Simulation summary

compound & symmetry & theory & result \\
\hline
Ru2NiHf3 & P4/mmm & r²SCAN & product of resistivity and electron mean free path along the least favourable axis 23.1 ×10⁻¹⁶ Ω m² \\
Y2CoSi2 & C2/m & r²SCAN & product of resistivity and electron mean free path along the least favourable axis 39.6 ×10⁻¹⁶ Ω m²; spin polarization of the current 61 % \\
Cu2HfSn & P63/mmc & r²SCAN & product of resistivity and electron mean free path along the least favourable axis 31.8 ×10⁻¹⁶ Ω m² \\
SnTi2ScN & P4/mmm & r²SCAN & product of resistivity and electron mean free path along the least favourable axis 23.9 ×10⁻¹⁶ Ω m² \\
Zn3Cu2V & P4/mmm & r²SCAN & product of resistivity and electron mean free path along the least favourable axis 43.7 ×10⁻¹⁶ Ω m² \\
BiInBa2P & P21/m & r2SCAN+rVV10 & product of resistivity and electron mean free path along the least favourable axis 419 ×10⁻¹⁶ Ω m² \\
CoPd2 & I4/mmm & r²SCAN & product of resistivity and electron mean free path along the least favourable axis 12.1 ×10⁻¹⁶ Ω m²; spin polarization of the current 32 % \\
La2In3Sn3 & Pmmm & r²SCAN & product of resistivity and electron mean free path along the least favourable axis 13.7 ×10⁻¹⁶ Ω m² \\